Calculated properties

formula	case	method	remark	Co 2p3/2 BE (vs. EF, one-point calibration to experiment) [eV]
bare Co(0001)	surface Co atom (bonded to H and 9 Co, and to Si of the adsorbate; 0.1 Å above the adsorbate-free surface's top heavy atom; one of 3 alike) beside the adsorbed product of the step SiH3* → SiH2* + H* (earlier: SiH4 dissociates at its bond to H), coverage 1.19 per nm²	PBEsol ΔSCF on r2SCAN+rVV10 geometries	its lab check passed, but had no case like this; its calibration, in a metal, may not carry over; the product may have lower forms; about the mean of a spin-split line	778.27